Calculated properties

YLaO3 (space group P1, triclinic), neutral H_i defect, 30-atom host supercell, chemical potentials taken from the elemental phases | PBEsol (remark: doubtful: it includes the strain energy of another functional's geometry) | formation enthalpy 1.7 eV
In4PAs3 (space group Amm2, orthorhombic), neutral As_In defect (next to 2 As and 2 P), 32-atom host supercell, chemical potentials taken from the elemental phases | r2SCAN (remark: doubtful: it includes the strain energy of another functional's geometry) | formation enthalpy 2.2 eV
InAl3O6 (space group R3), neutral In-on-Al antisite (site 2 of 3), 40-atom cell, from the pure elements | WC (remark: doubtful: it includes the strain energy of another functional's geometry) | formation enthalpy 4.4 eV
PdTiSi2 (space group Pmn2_1, orthorhombic), neutral Ti_Si defect (next to 4 Pd, 4 Si and 3 Ti), 32-atom host supercell, chemical potentials taken from the elemental phases | PBE (remark: doubtful: it includes the strain energy of another functional's geometry) | formation enthalpy -0.3 eV
Mo2W2Nb (space group I4mm, tetragonal), neutral V_Nb defect, 25-atom host supercell, chemical potentials taken from the elemental phases | LDA (remark: doubtful: it includes the strain energy of another functional's geometry) | formation enthalpy 4.9 eV
SnTiZr2S8 (space group C2/m, monoclinic), neutral Sn_S defect (next to 1 Sn and 2 Zr), 24-atom host supercell, chemical potentials taken from the elemental phases | PET-OMat-S (machine-learned potential) | formation enthalpy 0.7 eV
IrPt7 (space group Cmmm), neutral Pt vacancy (site 2 of 3), 32-atom cell, Pt-rich | PBE (remark: doubtful: it includes the strain energy of another functional's geometry) | formation enthalpy 0.3 eV
GaInO3 (space group R3c, rhombohedral), neutral In_Ga defect, 40-atom host supercell, chemical potentials taken from the elemental phases | PBE | formation enthalpy 0.9 eV
Ge7Si (space group P3m1, trigonal), neutral V_Ge defect (site 4 of 7), supercell of 32 atoms, under silicon-rich conditions | PBE | formation enthalpy 2.2 eV
CrFe2Al (space group Fm-3m), neutral Fe-on-Al antisite, 32-atom cell, from the pure elements | PET-OMat-S (machine-learned potential) | formation enthalpy 1.3 eV
Mo5WTaP7 (space group P3m1, trigonal), neutral V_Mo defect (site 3 of 5), 42-atom host supercell, chemical potentials taken from the elemental phases | PET-OMat-S (machine-learned potential) | formation enthalpy 2.5 eV
GaScGeSiO7 (space group P1, triclinic), neutral V_O defect (site 5 of 7), 33-atom host supercell, chemical potentials taken from the elemental phases | SevenNet-0 (machine-learned potential) | formation enthalpy 4.1 eV
In2AgNa3 (space group Fd-3m, cubic), neutral V_In defect, 24-atom host supercell, chemical potentials taken from the elemental phases | PBEsol | formation enthalpy 1.0 eV
double perovskite AgCs2SbCl6, neutral V_Cs defect, 30-atom host supercell, chemical potentials taken from the elemental phases | PBE | formation enthalpy 4.0 eV
ZrHf2CN2 (space group Imm2, orthorhombic), neutral V_Hf defect (site 2 of 2), -1% biaxial strain in the (001) plane of the ordered structure, 30-atom supercell, referenced to the pure elements | vdW-DF-cx (remark: doubtful: it includes the strain energy of another functional's geometry) | formation enthalpy 4.6 eV
Se (space group P3121), neutral Se vacancy, under -0.8% of biaxial strain in the (0001) plane, 27-atom cell, from the pure elements | SCAN (remark: doubtful: it includes the strain energy of another functional's geometry) | formation enthalpy 1.2 eV
B3 AlSb, neutral Al_i defect, supercell of 32 atoms, under antimony-rich conditions | PET-OMat-S (machine-learned potential) | formation enthalpy 2.2 eV
WSeTe (space group Cm, monoclinic), neutral V_Te defect (site 2 of 4), 24-atom host supercell, chemical potentials taken from the elemental phases | rVV10 | formation enthalpy 2.6 eV
Al3GaO6 (space group R3, rhombohedral), neutral H_i defect, 40-atom host supercell, chemical potentials taken from the elemental phases | MACE-MPA-0 (machine-learned potential) | formation enthalpy 1.3 eV
Cu5Ag3O4 (space group Cm, monoclinic), neutral V_O defect (next to 2 Cu), 24-atom host supercell, chemical potentials taken from the elemental phases | PBEsol (remark: doubtful) | formation enthalpy 1.6 eV
half-Heusler NiScSb, neutral V_Sb defect, 48-atom host supercell, chemical potentials taken from the elemental phases | r2SCAN | formation enthalpy 5.3 eV
Ni3In2S2 (space group R-3m), neutral N interstitial, 28-atom cell, from the pure elements | PBE | formation enthalpy 2.8 eV
rhombohedral NbKO3, neutral V_Nb defect, 35-atom host supercell, chemical potentials taken from the elemental phases | LDA (remark: doubtful: it includes the strain energy of another functional's geometry) | formation enthalpy 17.4 eV
TiHfSi4 (space group Amm2, orthorhombic), neutral V_Si defect (site 2 of 4), 30-atom host supercell, chemical potentials taken from the elemental phases | PBEsol | formation enthalpy 1.0 eV
Pt2Se3Te, neutral Te_Se defect (site 1 of 3) in a sheet, 24-atom host supercell, chemical potentials taken from the elemental phases | PET-OMAD-S (machine-learned potential) | formation enthalpy 0.1 eV
AlRu3YSi (space group P-6m2, hexagonal), neutral Al_Y defect, 36-atom host supercell, chemical potentials taken from the elemental phases | r2SCAN | formation enthalpy 3.2 eV
ZrHfC2 (space group R-3m, rhombohedral), neutral V_C defect, 28-atom host supercell, chemical potentials taken from the elemental phases | r2SCAN+D3(BJ)+SOC | formation enthalpy 1.6 eV
Sn2GeSiO8 (space group Cmm2, orthorhombic), neutral V_O defect (site 3 of 4), 24-atom host supercell, chemical potentials taken from the elemental phases | SevenNet-l3i5 (machine-learned potential) | formation enthalpy 4.0 eV
W3Mo2N5 (space group Cm), neutral B interstitial, 30-atom cell, from the pure elements | r2SCAN (remark: doubtful) | formation enthalpy 2.5 eV
GeSiO4 (space group Cmmm, orthorhombic), neutral V_O defect (next to 1 Ge and 2 Si), 24-atom supercell at +1.6% (001) epitaxial strain ({001} in tetragonal indexing), pure-element chemical potentials | LDA (remark: doubtful: it includes the strain energy of another functional's geometry) | formation enthalpy 5.0 eV
Ga3P2As (space group I-4m2, tetragonal), neutral V_P defect, 30-atom host supercell, chemical potentials taken from the elemental phases | PBEsol | formation enthalpy 3.5 eV
Zn5CdS5Se (space group P3m1, trigonal), neutral V_S defect (site 1 of 5), 36-atom host supercell, chemical potentials taken from the elemental phases | vdW-DF-C09 (remark: doubtful: it includes the strain energy of another functional's geometry) | formation enthalpy 4.9 eV